| formula | symmetry | case | functional | remark | result |
|---|---|---|---|---|---|
| tetragonal GaAl2N3 | I4/mmm | +1.6% biaxial strain in (001), no Poisson relaxation | DFT (PBEsol) | - | energy relative to the unstrained cell 7.618 meV/atom; mean in-plane stress, positive in tension 8.579 GPa |
| rhombohedral Sc2GeS | R-3m | - | DFT (PBEsol) | without LO-TO splitting | top optical phonon 304 cm-1 |
| rhombohedral Li3PS3 | R3m | - | SevenNet-l3i5 (machine-learned potential) | - | volume 18.3 Å³/atom |
| tetragonal Mg2AsCl | P4/mmm | - | PET-MAD-S 1.6 (machine-learned potential) | - | shear modulus (Hill average) 37.41 GPa; Young's modulus (Hill average) 92.19 GPa; elastic constant C11 92.40 GPa; elastic constant C12 30.72 GPa; elastic constant C13 29.79 GPa; elastic constant C33 167.1 GPa |
| monoclinic Ra2BaSr3Se6 | Cm | - | PET-MAD-S 1.6 (machine-learned potential) | - | transverse speed of sound in a polycrystal 2.139 km/s; elastic Debye temperature 216.5 K |
| tetragonal FePtSi2 | P4/mmm | - | HSE06 hybrid DFT | - | lowest optical phonon at the zone centre (negative if imaginary) 45.58 cm⁻¹ |
| tetragonal cadmium gallate (CdGa2O4) | P-42m | (001) biaxial strain, ε = -1.2% | r2SCAN+D4 | - | static permittivity 7.6 |
| InBrI2 | P-1 | - | r2SCAN+D3(BJ) | without LO-TO splitting | top optical phonon 223 cm-1 |